Simulation summary

1. the reaction cyclo[C(CHCH2)CHCH(O)CHCHCH]* → cyclo[C(CCH2)CHCH(O)CHCHCH]* + H* on Mo(111): r2SCAN+rVV10//rev-vdW-DF2 (remark: the same calculation in rev-vdW-DF2 missed its lab check) activation barrier from the adsorbed reactant 0.84 eV
2. F transfer to the surface (SiF$_{2}$* → SiF* + F*) on the Si-terminated C54-TiSi$_{2}$(111) slab with a preadsorbed Si adlayer of 17.6 atoms nm⁻², 1.36 nm² of surface per periodic cell: RPBE//rev-vdW-DF2 (remark: the surface itself rearranges; the layer rearranges into a lower form than its reference; the layer has a lower arrangement that the search missed; the barrier may be far too high, as the path may not begin at the reactant's lowest pose; the search may have missed a lower arrangement of the layer) activation barrier from the adsorbed reactant 1.76 eV, reverse activation barrier from the separately adsorbed products 1.35 eV
3. CH$_{2}$NCH(ads) → CH$_{2}$NC(ads) + H(ads) on NiSi(010) (Ni/Si termination, b < a < c): r2SCAN+rVV10//rev-vdW-DF2 (remark: the same calculation in rev-vdW-DF2 missed its lab check) activation barrier from the adsorbed reactant 1.22 eV
4. elementary step Ir(CH$_{2}$CHCH$_{2}$)(CO)$_{3}$* + * → Ir(CH$_{2}$CHCH$_{2}$)(CO)$_{2}$* + CO* on Ir(111): optB88-vdW//rev-vdW-DF2 (remark: the same calculation in rev-vdW-DF2 missed its lab check; a bond is so stretched that an adsorbate may be little more than its pieces; a ligand is bound by another atom than usual; it probably has a faster way to split) activation barrier from the adsorbed reactant 0.05 eV
5. O$_{2}$_ads → 2 O_ads on Rh(111) (preadsorbed acac, 1.9 nm⁻²), 1.57 nm² cell, acac: acetylacetonate: RPBE//rev-vdW-DF2 activation barrier from the adsorbed reactant 0.11 eV, reverse activation barrier from the separately adsorbed products 2.44 eV
6. TiCl$_{3}$* ⟶ TiCl$_{2}$* + Cl* at the Al-terminated (110) facet of γ-phase TiAl: optB88-vdW//rev-vdW-DF2 (remark: the same calculation in rev-vdW-DF2 missed its lab check) activation barrier from the adsorbed reactant 0.39 eV
7. the reaction RuH(PF3)3* → RuH(PF3)2* + PF3* on Ru(0001): RPBE//rev-vdW-DF2 (remark: an earlier saddle may be higher) activation barrier from the adsorbed reactant 0.70 eV
8. the reaction Ti(CH3CH(CH3)O)(NH)* → Ti(CH3CH(CH3)O)* + NH* on N/Ti-terminated TiN(100): rev-vdW-DF2 (remark: this method missed its lab check) activation barrier from the adsorbed reactant 2.85 eV
9. reaction Me-amd* → CH3CNCH3* + CH3N* on Si-terminated MnP-type RhSi(011) (axes b < a < c), Me-amd: N,N'-dimethylacetamidinate: optB88-vdW//rev-vdW-DF2 (remark: the same calculation in rev-vdW-DF2 missed its lab check) activation barrier from the adsorbed reactant 1.13 eV
10. reaction Cu(acac)2* → Cu(acac)* + acac* on Al-terminated θ-CuAl2(001) precovered with 5.5 CH3 per nm², 1.83 nm² cell, acac: acetylacetonate: optB88-vdW//rev-vdW-DF2 (remark: the same calculation in rev-vdW-DF2 missed its lab check on clean surfaces' barriers; a bond is so stretched that an adsorbate may be little more than its pieces; the layer rearranges into a higher form than its reference, and a lower one may exist; the saddle has no imaginary mode on a rigid slab; the surface itself rearranges) activation barrier from the adsorbed reactant 0.51 eV
11. *(CH$_{3}$)$_{3}$CNH → *(CH$_{3}$)$_{3}$CN + *H over W(110): optB88-vdW//rev-vdW-DF2 (remark: the same calculation in rev-vdW-DF2 missed its lab check) activation barrier from the adsorbed reactant 0.34 eV
12. dissociation of adsorbed cyclo[CH(SiI)CHCHCHCH] into adsorbed Cp and SiI on the Si-terminated TiSi(210) surface (lattice parameters b < c < a): optB88-vdW//rev-vdW-DF2 (remark: the same calculation in rev-vdW-DF2 missed its lab check; the saddle has no imaginary mode on a rigid slab; the saddle is mainly another motion than the bond's breaking) activation barrier from the adsorbed reactant 0.43 eV
13. *NH$_{2}$N → *NHN + *H over Cu(111): optB88-vdW//rev-vdW-DF2 (remark: the same calculation in rev-vdW-DF2 missed its lab check) activation barrier from the adsorbed reactant 1.33 eV
14. decomposition of MoBr$_{4}$* into MoBr$_{3}$* and Br* over the Mo/Si-terminated (110) facet of MoSi$_{2}$ in its tetragonal phase: optB88-vdW//rev-vdW-DF2 (remark: the same calculation in rev-vdW-DF2 missed its lab check) activation barrier from the adsorbed reactant 0.49 eV, energy of the transition state relative to the gas-phase reactant -4.85 eV
15. reaction cyclo[C(CH2)CCCHCH]* → CH2C(C)CHCHC* on Sc/Si-terminated ScSi(010) (axes c < a < b): rev-vdW-DF2 (remark: this method missed its lab check) activation barrier from the adsorbed reactant 1.07 eV
16. reaction Ni(tmeda)* → Ni(CH3N(CH3)CH2CHN(CH3)CH3)* + H* on Si-terminated NiSi2(111), tmeda: tetramethylethylenediamine: rev-vdW-DF2 (remark: this method missed its lab check) activation barrier from the adsorbed reactant 1.40 eV